We ran PBEsol on HSE06 geometries on the Ni interstitial in hexagonal GaN (charge +2, spin 1, about C3v symmetry, nucleus: Ga with 4 N at 1.84 to 2.06 Å and 1 Ni at 2.29 Å, 2.29 Å from the atom with the most spin, mean of 3 alike) and found that its ⁶⁹Ga quadrupole coupling constant is -51.5 MHz and its ∫(ρ↑ − ρ↓) dV over the atom's Voronoi cell is -0.003 electrons.